{"compound": "β-NaFeO2-type lithium gallium diselenide", "system": "Sb_Se center (site 1 of 2), 1-in-16 replacement", "method": "GGA-PBEsol", "ΔE_sub [eV]": 2.3}
{"compound": "S4VW", "space_group": "P-6m2", "system": "As_S center (next to 3 V), 6.25% As-doped", "method": "PBE+D3(BJ)", "average DOS within approximately ±0.4 eV of the Fermi level [states/eV per atom]": 0.381, "spin polarisation near the Fermi level [%]": -6.18, "net μ_spin per cell [μ_B]": 2.861, "highest spin moment of any atom [μ_B]": 0.649}
{"compound": "CuAu-I AlAs2Ga", "system": "Sn_Ga center, 1-in-8 replacement", "method": "PBE+D3(BJ)", "ΔE_sub [eV]": 1.4}
{"compound": "CuO2Sn", "space_group": "P4mm", "system": "sheet, 1 monolayer", "method": "PBE+D3(BJ)", "E_form [eV/atom]": -0.7}
{"compound": "Ge2Sn", "space_group": "P-3m1", "system": "Bi_Sn center, 1-in-8 replacement", "method": "LDA", "average DOS within approximately ±0.4 eV of the Fermi level [states/eV per atom]": 0.195}
{"compound": "Ge2Si", "space_group": "P3m1", "system": "V_Si (q = 0) center (site 4 of 4), 36 atoms/cell", "method": "GGA-PBEsol", "calculated gap between the highest occupied and lowest unoccupied levels [eV]": 0.000}
{"compound": "CSi5", "space_group": "P-6m2", "method": "WC", "average DOS within approximately ±0.4 eV of the Fermi level [states/eV per atom]": 0.143}
{"compound": "PdRb2Te2 (100)", "space_group": "Immm", "system": "t_film = 7.9 Å", "method": "rev-vdW-DF2", "remark": "doubtful: it includes the strain energy of another functional's geometry", "γ_surf [J/m^2]": 0.6}
{"compound": "Al2AsP (11-20)", "space_group": "R3m", "system": "t_film = 4.0 Å", "method": "GGA-PBE", "calculated band-gap energy [eV]": 2.1}
{"compound": "GeSi7", "space_group": "Pm", "system": "V_Ge (q = 0) center (site 2 of 2), supercell of 32 atoms, under germanium-rich conditions", "method": "RPBE", "remark": "doubtful: it includes the strain energy of another functional's geometry", "defect formation enthalpy ΔHf [eV]": 3.0}
{"compound": "BGaN2", "space_group": "R3m", "method": "PET-OMat-S (machine-learned potential)", "volume per atom [Å3/atom]": 9}
{"compound": "InGa3P4", "space_group": "Cm", "method": "PBE+D3(BJ)", "remark": "doubtful: it includes the strain energy of another functional's geometry", "E_form [eV/atom]": -0.3}